Calculated properties

| Crystal | Space group | Case | Theory | Remark | Result |
|---|---|---|---|---|---|
| Ga-Zn-O in the amorphous phase (Ga:Zn at. ratio 5:1) | - | O atom (bonded to 3 Ga and 1 Zn; to 3 Ga without the defect; 3.33 Å from the defect) at an O vacancy (charge 0; the missing O was bonded to 3 Ga; nearest metals Ga at 1.2 Å, Ga at 1.7 Å, Ga at 2.6 Å, Ga at 3.1 Å and Ga at 3.1 Å) | HSE06 on r2SCAN geometries | such values missed their lab check; a learned potential made the glass; includes a lasting rearrangement of the glass; the sign means little, as η is near 1 | quadrupole coupling C_Q of ¹⁷O -3.81 MHz |
| single Au atom adsorbed at an A-type, square-microfaceted step of Os(0001) | - | - | r2SCAN+rVV10 | - | energy at the step's foot relative to the terrace -0.969 eV |
| α-cristobalite SiO₂(101) with a single-silanol density of 4.9 nm⁻² | - | reaction O-W(NtBu)2(NMe2)* + H2 → O-WH(NtBu)2* + HNMe2 (co-reactant's ligand exchange; following O-H* + W(NtBu)2(NMe2)2 → O-W(NtBu)2(NMe2)* + HNMe2; the grafted W is bonded to one O of the surface), 1.63 nm² cell | rev-vdW-DF2//r2SCAN+rVV10 | r2SCAN+rVV10 missed its lab check on barriers | activation barrier (from the adsorbed state) 1.39 eV; transition-state energy (relative to the separated reactants) 1.30 eV; reverse barrier (from the adsorbed products) 1.50 eV |
| F on O's site in amorphous InGaZnO4 (cooled at 270 K/ps) | - | at an O site originally bonded to Ga at 1.88 Å, In at 2.18 Å, Ga at 2.22 Å, In at 2.30 Å, Fermi level at the conduction band minimum, against ½F2 and ½O2 | HISS | a learned potential made the glass; not checked against measurements; one site in one model; may include the glass's own relaxation; includes a lasting rearrangement of the glass | formation energy (charge -1) -0.94 eV |
| beta-Ga2O3 | C2/m | Be on Ga's site next to Si on Ga's site, charge 0, at a 4-fold site of Ga, C1 symmetry, local vibrational mode: the highest of 4, mainly a stretch of O-Si | r2SCAN meta-GGA | its lab check passed, but had no case like this | isotope shift of the harmonic wavenumber (³⁰Si in place of ²⁸Si at the defect's Si) -12.2 cm-1; isotope shift of the harmonic wavenumber (¹⁸O in place of ¹⁶O at an O 1.64 Å from the defect's Si) -16.8 cm-1 |
| germanium (100)-(2×1) surface with one SH group and one hydrogen atom per dimer and the groups lined up on one side of the row | - | band of the symmetric Si-C stretch of CH3 bonded to Si (one mode per cell) at the reacting site after the step S-H* + SiMe3(NMe2) → S-SiMe3* + HNMe2, 1.3 nm² cell | GGA-PBEsol | the product may have lower forms | mean length of the stretching bonds 1.869 Å |
| Ga vacancy near the HfO₂/GaN(0001) interface | - | 3.5 Å into the GaN from interface 1, the Ga face, (0001), of GaN against HfO2, at a site bonded to 4 N | r2SCAN meta-GGA | one site in one model; the defect moves or rebonds away from this site; includes a wider rearrangement of the stack; not converged with the cell's size; an unsure charge correction; the same calculation in HSE06 missed its lab check | effective correlation energy U (charge +3) 0.99 eV |
| vanadium nitride (VN) | P6̄m2 | Nb diffusing interstitially | PBEsol on r2SCAN geometries | not checked against measurements | migration barrier (within the (001) plane) 3.11 eV; upper bound on the migration barrier (in all three dimensions) 3.28 eV; solution energy at the highest saddle (against bulk Nb) 13.06 eV; energy of the true interstitial above the lowest form, where it takes a host atom's site 2.47 eV; migration barrier as a true interstitial, never resting on a host atom's site 2.37 eV |
| elementary step CH₃CH₂CH₂CH₂* → CH₃CH₂CH₂CH* + H* at the Al/Ru-terminated (110) surface of RuAl | - | - | RPBE//rev-vdW-DF2 | not checked against measurements | reaction energy (each species adsorbed separately) -0.28 eV |
| thermal ALD of Rh on Rh(100) from Rh(cod)Cp, then NH3 | - | doses: 10 Pa for 2 s then 100 Pa for 10 s, with 5 s purges, cod: 1,5-cyclooctadiene | a mean-field microkinetic model on r2SCAN+rVV10//rev-vdW-DF2 (worse than guessing on published processes) | this model missed its lab check; the model has no sink for the precursor's carbon, so any that stays limits growth; saturation is unsure, as dense layers rebuild the surface; no growth of Rh, with solid C favoured; that may be false, as this functional puts deposition too far uphill | net Rh growth per cycle (100 °C) 0.00 atoms/nm²; net Rh growth per cycle (200 °C) 0.00 atoms/nm²; net Rh growth per cycle (300 °C) 0.00 atoms/nm²; net Rh growth per cycle (400 °C) 0.015 atoms/nm² |
| reaction Pt(CH3)3(Cp)* → Pt(CH3)2(Cp)* + CH3* on Si-terminated PtSi(011) (axes b < a < c) precovered with 17.7 Pt per nm² | - | 1.58 nm² cell | harmonic transition-state theory on RPBE//rev-vdW-DF2 | the barrier may be far too high, as the path may not begin at the reactant's lowest pose; may be too fast, as any rise to the separated fragments isn't counted | log10 of the reaction probability per collision from the gas (300 °C) -15.1 |
| clean Ta(110) | - | surface Ta atom (bonded to H and 10 Ta, and to C of the adsorbate; 0.1 Å above the adsorbate-free surface's top heavy atom; one of 3 alike) beside reacted MgCp2 (split into C10H8Mg (on Ta) and 2 × H (on Ta)), coverage 0.81 per nm² | PBEsol ΔSCF on r2SCAN+rVV10 geometries | its lab check passed, but had no case like this; other products may be lower | core-level Ta 4f7/2 binding energy (from the Fermi level, calibrated to one measured line) 22.01 eV; core-level Ta 4f7/2 binding-energy shift (relative to the substrate's own line) 0.45 eV |
| capacitor stack at 0 V (film: wurtzite Zn₀.₆₇Mg₀.₃₃O (0001), both electrodes: Ru (0001)) | - | 8 cation planes thick, ordered alloy with zigzag chains of the rarer cation, hcp Ru strained to fit the film, abrupt single-domain model, at the interface that the polarization points toward | r2SCAN+rVV10 | not checked against measurements | areal density of contacts from the film's Zn to the electrode's Ru 15.9 per nm²; shortest length of contacts from the film's Zn to the electrode's Ru 2.62 Å; mean length of contacts from the film's Zn to the electrode's Ru 2.80 Å; areal density of contacts from the film's Mg to the electrode's Ru 7.3 per nm²; shortest length of contacts from the film's Mg to the electrode's Ru 2.84 Å; mean length of contacts from the film's Mg to the electrode's Ru 3.02 Å |
| reaction CO* → C* + O* on Si-terminated Mo3Si(110) precovered with 3.0 CO per nm² | - | 1.35 nm² cell | r2SCAN+rVV10//rev-vdW-DF2 | the same calculation in rev-vdW-DF2 missed its lab check on clean surfaces' barriers; any barrier to entering the layer is left out | energy of the transition state relative to the gas-phase reactant 0.22 eV |
| trinickel silicide (Ni₃Si) | Pm3̄m | Zr substitutional on Si (Zr(Si)), rich limits set by the pure elements or spontaneous vacancies, ignoring other compounds | RPBE on r2SCAN geometries | not checked against measurements | solution energy (Ni-rich, Zr from bulk Zr) -1.06 eV; solution energy (Si-rich, Zr from bulk Zr) 0.65 eV |
| 4H-silicon carbide | P6₃mc | C–F complex (C(Si)–Fᵢ), on the hexagonal site of Si, net spin 1 μB at charge 0 and 0 μB at charge -1, in a metastable form at charge -1 | HSE06 hybrid DFT | one charge is never the lowest (negative U); the pair isn't bound at some charges | mass-weighted displacement ΔQ between the charge states (0/-1) 1.97 amu^½ Å; largest displacement of an atom between the charge states (0/-1) 0.30 Å |
| Si(111), with one OH on each top Si atom | - | ordered monolayer of the aminosilane C22H49NSi (O-H* + R-SiMe2(NMe2) → O-SiMe2R* + HNMe2, R = octadecyl), 2.61 molecules per nm², 1 per cell | rev-vdW-DF2 | this kind of calculation missed its lab check; such changes were mostly too negative | change in work function on coating (the step in the vacuum level, with no band bending) -0.19 eV |
| bare m-ZrO₂(1̄11) surface | - | surface Zr atom (bonded to 6 O, and to Cl of the adsorbate; 1.4 Å below the adsorbate-free surface's top heavy atom) beside intact adsorbed Cl2, coverage 0.75 per nm² | HSE06 ΔSCF on r2SCAN+rVV10 geometries | its lab check passed, but had no case like this; its calibration, in a metal, may not carry over; at best metastable, as a reacted form is lower; less sure for a transition metal in a compound | core-level Zr 3d5/2 binding energy (from the vacuum level of the adsorbate-free surface, calibrated to one measured line) 186.78 eV |
| wurtzite AlN | P63mc | W on Al's site, charge -1, spin 2, about Cs symmetry, nucleus: Al with 4 N at 1.85 to 1.91 Å, 3.07 Å from the atom with the most spin | PBEsol on HSE06 geometries | sensitive to the k-mesh; the sign means little, as η is near 1 | quadrupole coupling eQVzz/h of ²⁷Al -2.17 MHz |
| bare (100) surface of ZrN | - | ordered monolayer of the amine C6H7N (R-NH2 → RNH2*, R = phenyl), 4.77 molecules per nm², 2 per cell | BEEF-vdW on rev-vdW-DF2 geometries | not checked against measurements | reaction energy per molecule (from the uncoated surface and the gas, negative if favourable) -0.63 eV; work function of the uncoated surface 2.71 eV |
| the reactant complex of the gas-phase ligand exchange WO2Cl2 + Ga(CH3)3 → WO2(CH3)Cl + Ga(CH3)2Cl | - | singlet | r2SCAN-D4//ωB97X-D3(BJ) | not checked against measurements | enthalpy at 298 K relative to the separated reactants -21.7 kJ/mol |
| CHCHCCHC* dissociation into CHCCHC* and CH* on Ir(100) | - | - | r2SCAN+rVV10//rev-vdW-DF2 | not checked against measurements | reaction energy (each species adsorbed separately) -0.44 eV |
| InAlP₂:Be (P-4m2, 12.5% of In sites, [Be] = 1.4×10²¹ cm⁻³) | - | ordered alloy, periodic array of neutral dopants, at the undoped r2SCAN lattice, no spin-orbit coupling | HSE06 on r2SCAN geometries | not checked against measurements | Fermi level below the valence band edge 0.300 eV; Fermi level below the conduction band edge 2.541 eV |
| In-Ga-O in the amorphous phase (In:Ga at. ratio 1:5) | - | O atom (bonded to 1 In and 2 Ga; to 1 In and 3 Ga without the defect; 3.24 Å from the defect) at an O vacancy holding two H (charge 0; as two H on metals; the missing O was bonded to 3 Ga; nearest metals Ga at 2.0 Å, Ga at 2.1 Å, Ga at 2.5 Å, Ga at 3.4 Å and In at 3.5 Å) | r2SCAN meta-GGA | not checked against measurements; a learned potential made the glass; with the core hole its sign may differ | initial-state O 1s binding-energy shift (relative to its element's mean in the defect-free film) 0.15 eV; initial-state O 1s binding-energy shift (relative to the same atom without the defect) -0.38 eV |
| palladium monosilicide (PdSi) | Pnma | (100) surface, MnP-type structure, axes b < a < c, 16.7 Å slab, a corrugated cut whose sides interlock by 0.03 Å, with Pd outermost on both sides, reconstructed in a cell of 6.13 × 6.91 Å, for the outermost Si atom | r2SCAN meta-GGA | - | Bader charge 0.22 e; shortest Si-Si distance 2.386 Å |
| Si dangling bond (backed by two Si and one Ge) with N in place of the Si near the interface of SiO2 on Si0.5Ge0.5(001) strained to Si | - | 0.8 Å into the Si0.5Ge0.5 from interface 2 | HSE06 hybrid DFT | one site in one model; not checked against measurements | passivation reaction energy (negative if exothermic) exchanging atoms with N2 molecules and Si (Fermi level at mid-gap of Si0.5Ge0.5) -0.14 eV |
| a Ga dangling bond (backed by three N) with Zn in place of the Ga near the interface of SiO2 on the polar faces of Al0.25Ga0.75N | - | 0.6 Å into the Al0.25Ga0.75N from interface 1, the metal face, (0001), of Al0.25Ga0.75N against SiO2 | HSE06 hybrid DFT | one site in one model | net spin moment (charge state 0) 0.00 μB; length of the Zn atom's shortest bond, to N (charge state 0) 1.949 Å; intrinsic atomic orbital (IAO) charge of the Zn atom (charge state 0) 1.47 e |
| bismuth in place of an tungsten atom in amorphous Ni₅₅W₄₅ | - | mean over sites | RPBE on r2SCAN geometries | not checked against measurements; a learned potential made the glass; only 1 site gave a value | substitution energy (against bulk Bi and bulk W) 2.03 eV |
| MoO₂F₂* → MoO₂F* + F* on Mo(110) precovered with 14.3 Zn/nm² | - | 1.12 nm² cell | r2SCAN+rVV10//rev-vdW-DF2 | the same calculation in rev-vdW-DF2 missed its lab check on clean surfaces' barriers | activation barrier from the adsorbed reactant 0.60 eV; energy of the transition state relative to the gas-phase reactant -1.07 eV; energy of the transition state less that on the clean surface, both relative to the gas 3.03 eV |
| reactant complex of the gas-phase oxidative addition TaHCp2 + Si2H6 → TaH(SiH3)2Cp2 | - | triplet | r2SCAN-D4//ωB97X-D3(BJ) | not checked against measurements; strong spin-orbit coupling is left out | enthalpy at 298 K relative to the separated reactants -9.0 kJ/mol |
| a single Ni adatom on Al(100) | - | - | r2SCAN+rVV10 | this method missed its lab check on barriers; the adatom is metastable, as it's lower once it enters or rearranges the surface | hopping diffusion barrier in the easiest direction 0.385 eV |
| HfAl | Cmcm | interstitial N next to a vacancy of Hf | PBEsol + defect scattering theory | not checked against measurements; only metastable, as the same atoms are lower as a pair | residual resistivity in the dilute limit (averaged over directions) 51.2 μΩ cm per at.% |